DFT results

compound, symmetry, case, theory, result
trigonal As2CaMgZn, P3m1, "temperature: 900, bands: hse06, doping: 20", "Boltzmann transport at a constant relaxation time (r2SCAN's bands fitted to HSE06's, with spin-orbit coupling)", "Seebeck coefficient at 900 K and an electron concentration of 10²⁰ cm⁻³ in the constant relaxation time approximation -276 uV/K; inertial (conductivity) effective mass at 900 K with 10²⁰ electrons/cm³ 0.34 m_0; N_v*K* for electrons (n = 10²⁰ cm⁻³, T = 900 K) 7.4; (S²σ)_max for electron doping (CRTA, τ = 10 fs, T = 900 K) 94.4 μW/(cm K²); doping-optimised n-type power factor along the most favourable axis at 900 K for a 10 fs scattering time 131.6 μW/(cm K²); best-to-worst-axis S²σ ratio at 900 K, at the electron concentration that maximises the best-axis S²σ 6.6"
HfPt3, Pmmn, (102) surface, DFT (r2SCAN), vacuum work function 4.83 eV
monoclinic Ca4GeN4(111), C2/c, -, DFT (r2SCAN), E_surf 0.95 J/m²
monoclinic Hf4Se, P2/c, -, DFT (r2SCAN), ΔE_f -0.39 eV/atom